r²SCAN+rVV10 gives a top Co atom (originally bonded to 5 F) carrying 1 Cl (the surface has 1 F fewer) on CoF2(110) (1.25 nm² cell) a QTAIM charge of the Co atom of 1.48 e, an outward displacement of the Co atom of 0.07 Å, a shortest surface bond of the Co atom of 2.01 Å and a number of bonds still linking the Co atom to the surface of 5.